P4/mmm CoPt(101) on P-3m1 SrMg2Bi2(0001)
functional: r²SCAN+rVV10 with HSE06 band edges
remark: this method failed a lab check: a barrier's change between two metals on one substrate
p-type Schottky barrier: 0.13 eV

I4/mcm Ta2Ni(110) on R3m GeTe(11-20)
functional: r²SCAN+rVV10 with HSE06 band edges
remark: this method failed a lab check: a barrier's change between two metals on one substrate
p-type Schottky barrier: -0.19 eV

Al0.9Si0.1O0.34N0.8/GaN interface
functional: r²SCAN with hybrid band edges
remark: a learned potential made the glass; this method missed its lab check
valence band offset (barrier for holes): -0.407 eV

C2/m TaSb2(10-1) on R3m GeTe(11-20)
functional: r²SCAN+rVV10 with HSE06 band edges
remark: this method failed a lab check: a barrier's change between two metals on one substrate
p-type Schottky barrier: -0.14 eV